Formula & System & Functional & Remark & Result \\
\hline
AsH2(tBu) adsorbed on hydroxylated α-Al2O3(0001), with 15.3 bridging OH per nm² & adsorbed as the whole molecule, 0.73 per square nanometre & HSE06-D3//r2SCAN+rVV10 & not checked against measurements & adsorbate binding energy E$_{b}$ (more negative = stronger binding) -0.62 eV \\
HCl on α-cristobalite SiO$_{2}$(101) with 4.9 Cl/nm² & adsorbed as the whole molecule, 0.61 per square nanometre & CCSD(T)-corrected RPA+rSE//r2SCAN+rVV10 & not checked against measurements & adsorbate binding energy E$_{b}$ (more negative = stronger binding) -0.17 eV \\
GeH$_{4}$ on bare CoSi$_{2}$(111) terminated by a Si-Co-Si trilayer & adsorbed as the whole molecule, 0.91 per square nanometre & vdW-DF2 & not checked against measurements; at best metastable, as a reacted form is lower in r2SCAN+rVV10 & adsorbate binding energy E$_{b}$ (more negative = stronger binding) -0.19 eV \\
trimethylaluminum on Si(100)(2×1) with each dimer atom capped by one F & adsorbed as the whole molecule, 0.85 per square nanometre & HSE06-D3//r2SCAN+rVV10 & not checked against measurements; counts from the monomer, though the vapour can be largely dimers; at best metastable, as a reacted form is lower in r2SCAN+rVV10 & adsorbate binding energy E$_{b}$ (more negative = stronger binding) -0.61 eV \\
Al(C$_{2}$H$_{5}$)F$_{2}$ adsorbed on the Al/Ni termination of NiAl(110) & - & optB88-vdW//rev-vdW-DF2 & the same calculation in rev-vdW-DF2 missed its lab check & adsorption energy ΔE$_{ads}$ (exothermic negative) -1.90 eV; formation energy w.r.t. Al(s) + CH$_{4}$(g) + HF(g) + H$_{2}$(g) -3.45 eV \\
BH$_{3}$ on Ru(0001) in the presence of preadsorbed acac (2.5 ligands/nm²) & 1.59 nm² cell, acac: acetylacetonate & optB88-vdW//rev-vdW-DF2 & the same calculation in rev-vdW-DF2 missed its lab check on clean surfaces & adsorption energy ΔE$_{ads}$ (exothermic negative) -2.69 eV \\
SiBr$_{4}$ precursor or reactant on a fluorinated monoclinic HfO$_{2}$($\bar{1}$11) surface with 18.3 fluorine atoms per nm² & adsorbed as the whole molecule, 0.76 per square nanometre & RPBE-D3//r2SCAN+rVV10 & not checked against measurements; the surface is metastable, as it has a lower form & adsorbate binding energy E$_{b}$ (more negative = stronger binding) -0.44 eV \\
SiH$_{3}$OCH(CH$_{2}$N(CH$_{3}$)$_{2}$)(CH$_{3}$) on Si-terminated NiSi$_{2}$(111) & - & RPBE//rev-vdW-DF2 & the same calculation in rev-vdW-DF2 missed its lab check; some starts fell apart, so it may be short-lived & adsorption energy ΔE$_{ads}$ (exothermic negative) 0.47 eV; formation energy relative to CH$_{4}$(g), NH$_{3}$(g), H$_{2}$O(g), SiH$_{4}$(g) and H$_{2}$(g) 5.73 eV \\
atomic O adsorbed on hydroxylated bixbyite In2O3(111), with 3.4 bridging OH per nm² & areal density of adsorbates: 0.56 nm⁻² & HSE06-D3//r2SCAN+rVV10 & not checked against measurements; a bond of the surface opens & adsorbate binding energy E$_{b}$ (more negative = stronger binding) -2.02 eV; adsorption energy relative to ½ O$_{2}$ 0.70 eV \\
Mo(CO)6 adsorbed on β-Si3N4(0001) carrying 6.0 F atoms and 6.0 NH groups per square nanometre & non-dissociative adsorption, θ = 0.67 nm⁻² & RPA@PBEsol//r2SCAN+rVV10 & not checked against measurements & adsorbate binding energy E$_{b}$ (more negative = stronger binding) -0.42 eV \\
N$_{2}$H$_{4}$ adsorption complex on clean W(110) & adsorbed as the whole molecule, 0.88 per square nanometre & r2SCAN+rVV10 & this method missed its lab check & adsorbate binding energy E$_{b}$ (more negative = stronger binding) -2.04 eV \\
NH$_{3}$ adsorbed on the MeCp-precovered Ir(111) surface (1.9 MeCp/nm²) & periodic surface cell of 1.61 square nanometres & optB88-vdW//rev-vdW-DF2 & the same calculation in rev-vdW-DF2 missed its lab check on clean surfaces & adsorption energy ΔE$_{ads}$ (exothermic negative) -0.80 eV \\
HCl adsorbed on GaN(10-10), with one F on each top Ga and one H on each top N & coverage 1.01 per nm², intact & HSE06-D3//r2SCAN+rVV10 & not checked against measurements; at best metastable, as a reacted form is lower in r2SCAN+rVV10 & adsorbate binding energy E$_{b}$ (more negative = stronger binding) -0.48 eV \\
SiH$_{4}$ adsorbed on Ge(100)-(2×1) with one OH and one H per dimer, all OH on the same side of the row & adsorbed as the whole molecule, 0.78 per square nanometre & r2SCAN+rVV10 & not checked against measurements & adsorbate binding energy E$_{b}$ (more negative = stronger binding) -0.31 eV \\
SiH$_{3}$ on NH-covered TiN(111) (θ = 1 ML NH, next-layer N sites) & adsorbed as the whole molecule, 1.08 per square nanometre & vdW-DF2 & not checked against measurements; an idealized termination & adsorbate binding energy E$_{b}$ (more negative = stronger binding) -1.44 eV \\
cod adsorbed on Al-terminated θ-CuAl2(001) & cod: 1,5-cyclooctadiene & RPBE//rev-vdW-DF2 & the same calculation in rev-vdW-DF2 missed its lab check & adsorption energy ΔE$_{ads}$ (exothermic negative) -0.29 eV; E$_{f}$ (vs. CH$_{4}$(g), H$_{2}$(g)) 9.01 eV \\
MoOI_ads on molybdenum (321) & - & optB88-vdW//rev-vdW-DF2 & the same calculation in rev-vdW-DF2 missed its lab check & adsorption energy ΔE$_{ads}$ (exothermic negative) -7.37 eV; formation energy w.r.t. Mo(s) + HI(g) + H$_{2}$O(g) + H$_{2}$(g) -4.22 eV \\
GaEt3 adsorbed on bare β-Ga2O3(010) & adsorbed as the whole molecule, 0.73 per square nanometre & ωB97M-V//r2SCAN+rVV10 & not checked against measurements; the surface is metastable, as it has a lower form; at best metastable, as a reacted form is lower in r2SCAN+rVV10 & adsorbate binding energy E$_{b}$ (more negative = stronger binding) -2.18 eV \\
InMe3 adsorbed on 4H-SiC(0001), with one H on each top Si atom & adsorbed as the whole molecule, 1.02 per square nanometre & HSE06-D3//r2SCAN+rVV10 & not checked against measurements & adsorbate binding energy E$_{b}$ (more negative = stronger binding) -0.58 eV \\
MoOCl$_{2}$ on Si-terminated tetragonal MoSi$_{2}$(112) in the presence of preadsorbed oxygen (12.1 × 10¹⁴ atoms/cm²) & periodic surface cell of 1.24 square nanometres & optB88-vdW//rev-vdW-DF2 & the same calculation in rev-vdW-DF2 missed its lab check on clean surfaces; the surface itself rearranges; the layer rearranges into a higher form than its reference, and a lower one may exist; an adsorbed state may be short-lived; the layer has a lower arrangement that the search missed; may include a further rebuilding of the surface & adsorption energy ΔE$_{ads}$ (exothermic negative) -1.05 eV; change in adsorption energy relative to the clean surface (positive = weaker binding) 2.93 eV \\
AlMe2Cl adsorbed on bare monoclinic ZrO2(-111) & coverage 0.75 per nm², intact & RPA@PBEsol//r2SCAN+rVV10 & not checked against measurements; counts from the monomer, though the vapour can be largely dimers & adsorbate binding energy E$_{b}$ (more negative = stronger binding) -2.58 eV \\
Al2Me6 adsorbed on bare Cu(111) & adsorbed as the whole molecule, 1.14 per square nanometre & rev-vdW-DF2 & the same calculation in r2SCAN+rVV10 missed its lab check & adsorbate binding energy E$_{b}$ (more negative = stronger binding) -0.58 eV \\
CoCp(CO)2 adsorbed on a free monolayer of MoS2 & coverage 0.72 per nm², intact & rev-vdW-DF2//r2SCAN+rVV10 & not checked against measurements & adsorbate binding energy E$_{b}$ (more negative = stronger binding) -0.49 eV \\
Ti(OMe)4 adsorbed on Si0.5Ge0.5(100)-(2×1), with one H on each dimer atom & adsorbed as the whole molecule, 0.82 per square nanometre & RPBE-D3//r2SCAN+rVV10 & not checked against measurements; one random arrangement of the alloy; counts from the monomer, though the vapour can be largely dimers & adsorbate binding energy E$_{b}$ (more negative = stronger binding) -0.56 eV \\